Computed values

## orthorhombic W2CSi (space group Pmn21)
PBEsol results
formation energy: 0.02 eV/atom

## cubic Mg2Rh6C (magnesium rhodium carbide) (space group Fm-3m)
PET-MAD-S 1.6 (machine-learned potential) results
formation energy: -0.31 eV/atom

## Sc3PtRh2Ga3 (space group P-62m)
PBEsol results
formation energy: -0.93 eV/atom

## tetragonal Cd-Cr-Sn compound CdCrSn (space group P4/nmm)
r2SCAN+rVV10 results
formation energy: 0.09 eV/atom